Simulation summary

Compound; Space group; System; Functional; Remark; Result
amorphous In-Ga-Zn oxide (In:Ga:Zn = 1:3:2); -; "O atom (bonded to 1 In, 1 Ga and 2 Zn; 2.72 Å from the defect) at interstitial H (charge +1; as a hydroxyl; nearest metals Zn at 2.4 Å, In at 2.4 Å, Zn at 2.5 Å, Zn at 2.7 Å and Zn at 2.7 Å)"; r2SCAN meta-GGA; "not checked against measurements; a learned potential made the glass; without the cell's charged background, about 0.2 eV higher per unit of positive charge; with the core hole its sign may differ"; "initial-state oxygen 1s core-electron binding energy minus its mean value in the film without defects 0.00 eV; initial-state O 1s core-level shift (CLS) from the same atom's binding energy in the pristine structure 0.01 eV"
a-SiO₂ with an OH site density of 4.1 sites/nm²; -; "reaction C11H19O2* + H* → Hthd at a full inhibitor layer of 2,2,6,6-tetramethyl-3,5-heptanedione (enol) (bound by Hthd + OH* → C11H19O2* + H2O; 1.4 per nm²), in-plane cell area 1.45 nm²"; ωB97M-V//r²SCAN+rVV10; "r2SCAN+rVV10 missed its lab check on layers' densities and losses; one patch of a glass that a learned potential made; the reference surface relaxed to a lower form; the slab has a lower form"; "E_a 2.46 eV; reaction energy to the adsorbed products 2.34 eV; energy of reaction to the separated products 3.58 eV; desorption energy E_des of the gas-phase product 1.24 eV"
Zn-Hf co-doped h-BN-like GaN (25% Zn, 25% Hf of cation sites), constrained to be planar; -; no applied stress, one SQS realization with cell contents Ga₂₄Zn₁₂Hf₁₂N₄₈; DFT-LDA; not checked against measurements; "unit-cell parameter a 3.414 Å; unit-cell dimension along the c axis 4.600 Å"
diamond cubic Si; Fd-3m; As on Si's site next to Pt on Si's site, charge -1, spin 1, about C3v symmetry, nucleus: Si with 4 Si at 2.36 Å, 7.69 Å from the atom with the most spin, mean of 6 alike; r²SCAN on HSE06 geometries; "the ground state is unsure; sensitive to the k-mesh"; site spin magnetisation (Voronoi-cell integration) 0.014 electrons
amorphous InGaZnO4 of low density (4.75 g/cm³); -; "O atom (bonded to 1 In, 1 Ga and 1 Zn; to 2 In, 1 Ga and 1 Zn without the defect; 3.82 Å from the defect) at an O vacancy (charge +2; the missing O was bonded to 3 In and 1 Ga; nearest metals In at 2.0 Å, Ga at 2.2 Å, In at 2.4 Å, In at 2.8 Å and Zn at 3.5 Å)"; HSE06 on r²SCAN geometries; "such values missed their lab check; a learned potential made the glass"; NQCC C_Q for ¹⁷O 4.82 MHz
magnesia; -; Rh at the Mg position; G0W0 from r²SCAN + r²SCAN relaxation energies; "less sure for a partly filled d or f shell; the host's gap may be too narrow; a doubtful quasiparticle; not converged with the cell's size; not checked against measurements"; (+1/+2) defect level above the top of the valence band 1.41 eV
yttrium-doped Hf₀.₅Zr₀.₅O₂, antipolar orthorhombic phase (Pbca), 6.25% of cation sites doped, 1.56% of oxygen sites vacant as compensation; -; epitaxial constraint: polar phase (111), biaxial strain +1%, orientation of lowest energy for this phase, 1 SQS, Hf₁₅Zr₁₅Y₂O₆₃; DFT-LDA; not checked against measurements; energy relative to the polar o-phase (Pca2_1) film -11.1 meV per formula unit
W impurity at the Σ9 (221)[11̄0] symmetric tilt grain boundary in face-centered cubic Cu; -; X_Cu substitutional at the GB, distance to GB plane 2.2 Å, one X atom per 0.77 nm²; r2SCAN meta-GGA; this method missed its lab check; E_seg relative to a substitutional site in bulk Cu (negative if bound) -0.03 eV
elementary step *NO → *N + *O on Co(0001); -; -; r²SCAN+rVV10//rev-vdW-DF2; the same calculation in rev-vdW-DF2 missed its lab check; E_a from the adsorbed reactant 0.91 eV
calcium interstitial in hydrogenated silicon nitride glass (SiN:H), 20 at.% hydrogen; -; midgap Fermi level; HSE06 on r²SCAN geometries; "not checked against measurements; the glass is a bond-switching model; no lower charge was tried; the guest binds to a flaw of the glass in some cells"; q of the most stable charge state 0.00 e
the reaction CH3CCH* → CH3CC* + H* on Si-terminated TaSi2(10-12); -; -; rev-vdW-DF2; "this method missed its lab check; the surface itself rearranges"; "E_a from the adsorbed reactant 0.98 eV; E_TS − E(gas-phase reactant) -1.53 eV"
aqueous [Ga(C5H7O2)(OH)(H2O)3]⁺; -; "octahedral, singlet, ligand bound by 2 carbonyl O; ligand, in any protonation state: acetylacetonate"; B3LYP-D4/C-PCM with 12 explicit outer waters; -; "mean bond length from Ga to the ligand's carbonyl O 1.976 Å; mean Ga–O(hydroxo) distance 1.901 Å; average Ga–OH₂ bond length 2.056 Å; number of solute–outer water hydrogen bonds with the solute as donor 7; hydrogen-bond number N_HB (donor: outer waters, acceptor: solute) 4"
elementary step SiH₂I* + * → SiH₂* + I* on CoSi₂(111) with Si termination; -; -; harmonic transition-state theory on r²SCAN+rVV10//rev-vdW-DF2; the same calculation in rev-vdW-DF2 missed its lab check on barriers; "log10(k_1/s⁻¹), forward step, T = 200 °C 13.0; log10(k_1/s⁻¹), forward step, T = 300 °C 13.1; log10(k_1/s⁻¹), forward step, T = 400 °C 13.0; log10 of the reverse rate constant in s⁻¹ at 300 °C, per site at unit coverages 7.8"
gaseous tetrakis(dimethylamido)hafnium (Hf(NMe2)4); -; Hf atom (bonded to 4 N), isolated molecular species; r²SCAN on r²SCAN+rVV10 geometries; -; "Hf Bader charge (ground state) 2.32 e; Bader charge of Hf with the core hole (hole charge included) 2.31 e"
4H-SiC; P63mc; W on Si's site, on the quasi-cubic site of Si, net spin 0 μB at charge +2 and 1 μB at charge +1; HISS; such values missed their lab check; "E(q = +2, R_eq of q = +1) − E(q = +2, R_eq of q = +2) 0.38 eV; dimensionless Huang–Rhys coupling constant S for the defect relaxing in charge state +2 from its charge +1 geometry 4.8; effective harmonic phonon energy of the q = +2 potential energy curve in the +2/+1 configuration coordinate diagram 70 meV; E(q = +1, R_eq of q = +2) − E(q = +1, R_eq of q = +1) 0.37 eV; dimensionless Huang–Rhys coupling constant S for the defect relaxing in charge state +1 from its charge +2 geometry 4.8; effective harmonic phonon energy of the q = +1 potential energy curve in the +2/+1 configuration coordinate diagram 69 meV"
the reaction Ti(CH3CH(CH3)O)(CH3C(CH3)O)* → Ti(CH3CH(CH3)O)* + CH3C(CH3)O* on Al-terminated Al3Ti(110); -; -; harmonic transition-state theory on rev-vdW-DF2; "this method missed its lab check on barriers; the saddle has no imaginary mode on a rigid slab"; log10 of the reverse rate constant in s⁻¹ at 300 °C, per site at unit coverages 9.6
amorphous In-Zn-O with In:Zn = 5:1; -; "In atom (neighbours O at 2.04, 2.10, 2.17, 2.25, 2.25 and 2.34 Å; nearest metal Zn at 2.98 Å; 3.95 Å from the defect) at an O vacancy holding two H (charge +1; as two H on metals; the missing O was bonded to 4 In and 1 Zn; nearest metals Zn at 1.9 Å, In at 2.4 Å, In at 2.6 Å, In at 2.8 Å and In at 2.8 Å)"; LAK on r²SCAN geometries; "a learned potential made the glass; the structure isn't a minimum in HSE06; this form is never the stable one in HSE06"; "s contribution to the local spin moment in the PAW sphere -0.001 electrons; p-projected spin density integrated over the atomic PAW sphere -0.001 electrons; d-projected spin population within the atomic PAW sphere 0.000 electrons"
wurtzite AlN alloyed with B and Gd at 4.17% and 4.17% of the cation sites, respectively; -; no applied stress, one SQS realization with cell contents Al₄₄B₂Gd₂N₄₈; HSE06 hybrid DFT; the same calculation in r2SCAN+rVV10 missed its lab check; "ordinary component of the high-frequency dielectric tensor, E ⊥ c 4.33; electronic dielectric constant along [0001] 4.47"
interstitial hydrogen in amorphous indium gallium zinc oxide (In:Ga:Zn = 5:1:6); -; number of atoms: 162, sample index: 4; r2SCAN meta-GGA; "a learned potential made the glass; not checked against measurements"; "mean energy over all O sites relative to the most stable form found, charge +1 0.60 eV; root-mean-square deviation of the site energy from its mean over all O sites, q = +1 0.31 eV"
hydroxylated m-HfO₂(1̄11) with terminal and bridging OH coverages of 2.3 and 2.3 nm⁻²; -; "surface O atom (bonded to 3 Hf, and to W of the adsorbate; 1.1 Å below the adsorbate-free surface's top heavy atom) beside intact adsorbed WF6, surface coverage 0.76 nm⁻²"; r²SCAN ΔSCF on r²SCAN+rVV10 geometries; its lab check passed, but had no case like this; "O 1s XPS binding energy referred to the vacuum level of the surface before adsorption and calibrated to a single measured peak 536.04 eV; binding energy offset of the oxygen 1s photoemission peak from the substrate's own peak 0.84 eV; O 1s XPS shift due to initial-state effects, measured from the substrate's own peak 0.72 eV; final-state relaxation term in BE(O 1s) − BE(substrate O 1s) 0.12 eV"
neutral Na atom interacting with a neutral Hg atom in vacuum; -; lowest state found, V(r)/(Z_1Z_2e²/4πε_0r); scalar-relativistic r²SCAN; not checked against measurements; "φ(r = 0.25 Å) 0.166; φ(r = 0.3 Å) 0.128; φ(r = 0.35 Å) 0.100; φ(r = 0.4 Å) 0.0804; φ(r = 0.45 Å) 0.0649; φ(r = 0.5 Å) 0.0526"
reaction Ni(EtCp)2* + H* → Ni(EtCp)* + EtCpH* on Si-terminated NiSi2(111); -; EtCpH: 1-ethylcyclopentadiene; r²SCAN+rVV10//rev-vdW-DF2; this method puts whole depositions too far uphill; reaction energy for separately adsorbed reactants and products -2.02 eV
SiCH3 adsorbed on Si-terminated tetragonal MoSi2(112); -; -; r²SCAN+rVV10//rev-vdW-DF2; "the same calculation in rev-vdW-DF2 missed its lab check; the surface itself rearranges"; formation energy referenced to gas-phase CH₄, SiH₄ and H₂ -0.19 eV
Mo(110)-(2×1) with 0.5 ML of O in threefold hollow sites; -; N atom (bonded to 3 C, and to Mo of the surface) of intact adsorbed NMe3, surface coverage 0.89 nm⁻²; r²SCAN ΔSCF on r²SCAN+rVV10 geometries; its lab check passed, but had no case like this; N 1s core-level binding energy relative to E_F (calibrated against one experimental peak) 399.65 eV
a-Al₂O₃ with an OH site density of 7.2 sites/nm²; -; "reaction Mo(CO)6 → Mo(CO)5* + CO at a full inhibitor layer of bis(dimethylamino)dimethylsilane (bound by SiMe2(NMe2)2 + H* → SiC4H12N* + C2H7N; 1.8 per nm²), less one molecule per cell,, in-plane cell area 1.11 nm²"; ωB97M-V//r²SCAN+rVV10; "not checked against measurements; an unconfirmed saddle; one patch of a glass that a learned potential made; the slab has a lower form"; "ΔE‡ relative to the separated reactants 0.31 eV; E_TS − E_IS, with the adsorbed state as initial state (IS) 1.15 eV"
SiO2 on Si(110); -; "O atom (bonded to 2 Si at 1.61 to 1.62 Å with an angle of 153°; 2.5 Å from the defect's centre; 4.9 Å into the amorphous SiO2 from the interface) at an O vacancy (charge 0; 5.5 Å into the amorphous SiO2 from the interface) in a stack"; PBEsol ΔSCF on HSE06 geometries; "atoms' shifts narrowly missed their lab check; one small model of the interface"; "O 1s binding energy shift with respect to the same atom without the defect -0.12 eV; O 1s chemical shift due to initial-state effects, relative to the same atom in the defect-free system 0.14 eV; O 1s chemical shift due to final-state effects, relative to the same atom in the defect-free system -0.26 eV"
one W atom on free-standing monolayer 1T-PtS2 with two S vacancies, one in each face and as close as they can be; -; -; HSE06+rVV10 on r²SCAN+rVV10 geometries; "not checked against measurements; the empty opening is metastable; a trap on the path costs more to leave"; out-of-plane migration barrier through the layer from the landing site 0.15 eV
[In(C₃H₂O₄)(H₂O)₄]⁺(aq) + C₃H₂O₄²⁻(aq) ⇌ [In(C₃H₂O₄)₂(H₂O)₂]⁻(aq) + 2 H₂O; -; ligand, in any protonation state: malonate; PBE0-D3(BJ)/SMD//B3LYP-D4 with no outer waters; "the same calculation in ωB97M-V/SMD missed its lab check; the method's mean absolute error on like measurements is 8.8 log units; a structure keeps a stray imaginary mode"; log K for binding at 25 °C 17.9
decomposition of surface-bound CH₃N(CH₂)CH₃ to surface-bound CH₃N(CH)CH₃ and hydrogen adatom on Ru(0001); -; -; r²SCAN+rVV10//rev-vdW-DF2; not checked against measurements; reaction energy for separately adsorbed reactants and products -0.26 eV
beta-silicon nitride; -; Ag interstitial, overall spin moment 0 μB when the defect charge is +1, 1 μB when it is 0; HISS; such values missed their lab check; "E_em^vert (e⁻ capture, initial q = +1) 0.56 eV; E_abs for electron photoemission to the conduction band from q = 0 (vertical) 2.30 eV; classical (Franck-Condon) emission energy for radiative hole capture at charge 0 4.32 eV; vertical optical ionization energy, hole to the valence band, initial charge state +1 6.07 eV"
amorphous mixed oxide of indium, gallium and zinc in the atomic proportions 5:1:3; -; "metal with a share of the trapped electrons at an O vacancy holding one H (charge -1; with two electrons trapped on metals)"; r2SCAN meta-GGA; "such values missed their lab check, which had only other elements; a learned potential made the glass; most sites may ionize in a larger cell; most sites are probably less stable than at charge +1"; "average absolute ¹¹⁵In quadrupole coupling constant C_Q over 10 sites occupied by In 259 MHz; ¹¹⁵In nuclear quadrupole coupling constant C_Q (absolute value, minimum over 10 indium sites) 86 MHz; largest ¹¹⁵In NMR quadrupolar coupling magnitude C_Q among 10 sites where the atom in question is indium 415 MHz; 1σ width of the distribution of indium-115 quadrupolar coupling (C_Q) magnitudes over 10 In sites 111 MHz; 3-site mean of the magnitude of C_Q = eQV_zz/h for In-115 bound to 4 O 230 MHz; 4-site mean of the magnitude of C_Q = eQV_zz/h for In-115 bound to 5 O 177 MHz"
dimolybdenum carbide; Pbcn; Cu impurity, rich limits from the elemental reference phases or the onset of spontaneous vacancy formation, neglecting secondary compound phases; PBEsol on r²SCAN geometries; the same calculation in r2SCAN missed its lab check; "activation energy for Mo-vacancy-mediated diffusion at equilibrium under Mo-rich conditions, referenced to the most stable site 5.53 eV; equilibrium E_a for Mo-vacancy-assisted diffusion from the ground-state site, C-rich 5.23 eV"